Simulation summary

compound	symmetry	case	method	ionisation energy [eV]
Au3AsS3(100) surface	P-43m, no. 215	-	r²SCAN+rVV10	6.0
TeSeO4	Pbam	(021) surface	r²SCAN+rVV10	7.6